Simulation summary

With DFT-PBEsol, we obtain for the (001) C54 TiSi2 surface (space group Fddd) (8.6 Å thin film) (remark: doubtful: it includes the strain energy of another functional's geometry) an E_surf of 2.3 J/m^2.
Calculations on cubic ScAuGe (space group F-43m) with DFT-r2SCAN yield a Poisson's ratio (Hill) of 0.314, a speed of sound (longitudinal, polycrystalline) of 4.431 km/s, a transverse elastic wave velocity in the polycrystal of 2.307 km/s and a θ_D from the mean sound velocity of 282.2 K.
In experiments on CdTe (F-43m), the ionisation energy is 5.72 eV. With PBE+D3(BJ), we obtain for the (10-10) hexagonal CdTe surface (15.9 Å thin film) a VBM depth below vacuum of 5.2 eV.
With DFT-PBE, we obtain for the (100) surface of MgZn2S2Se (space group I-4m2) (4.0 Å film) an avg. NN distance r_NN of 2.315 angstrom, a height difference between the highest and lowest nuclei in the film of 3.665 angstrom and a minimum nearest-neighbour distance of 2.256 angstrom.
With PBE+D4, we obtain for the (100) tetragonal Cd3Hg2Te5 surface (space group I-4m2) (9.2 Å thin film) (remark: doubtful: it includes the strain energy of another functional's geometry) an E_surf of 0.3 J/m^2.
Calculations on tetragonal Y2O2Te (space group I4/mmm) with DFT-r2SCAN yield a calculated direct band gap of 2.837 eV.
With DFT-PBEsol, we obtain for the (11-20) trigonal CdZnS2 surface (space group P3m1) (5.9 Å thin film) an E_vac − E_CBM of 3.8 eV.
Calculations on hexagonal Mn3Pd3Si2Ge (space group P-6) with DFT (LDA) yield an E_form of -0.3 eV atom⁻¹.
With PBEsol+D3, we obtain for a neutral Mg vacancy in wurtzite MgTe (space group P63mc) ((0001)-oriented, in-plane biaxial strain of -0.75%, supercell size 36 atoms) (remark: doubtful) a total spin moment per cell of 1.999 Bohr magnetons.
Calculations on trigonal TaSiC2 (space group P3m1) with DFT-PBEsol yield a DOS near E_F (about ±0.4 eV) of 0.257 states/eV per atom.
With DFT-PBE, we obtain for the (11-20) trigonal In3As2Sb surface (space group P3m1) (8.8 Å thin film) (remark: doubtful: it includes the strain energy of another functional's geometry) an E_surf of 0.4 J/m^2.
Calculations on a substitutional Si impurity at the Ga site (site 2 of 3) in monoclinic Ga3AsP2 (space group P21) (1-in-12 replacement) with DFT-PBEsol yield an a-axis length of 3.953 angstrom, a b of 6.339 angstrom, a c lattice constant of 10.15 angstrom, an average distance from the impurity site to the 4 nearest atoms of 2.315 angstrom and an atomic volume change ΔΩ/Ω_0 of -0.473 %.
Calculations on a substitutional N impurity at the C site (site 2 of 2) in trigonal Zr3Ta3Al2C4 (space group P-3m1) (25% N doping) with DFT-r2SCAN yield a DOS near E_F (about ±0.4 eV) of 0.318 states/eV per atom.
Calculations on RbKHgO2 (space group Cmcm) with MACE-MPA-0 (machine-learned potential) yield an incompressibility of 30 GPa.
With DFT-PBEsol, we obtain for the (11-20) hexagonal Y2O2S surface (3.8 Å thin film) an E_surf of 1.2 J/m^2.
With rVV10, we obtain for a neutral W-on-Te antisite in WSeTe (space group P63mc) (24-atom cell) an average outward breathing displacement of the defect's nearest neighbours of -0.233 angstrom and a maximum change in position of a host atom of 0.256 angstrom.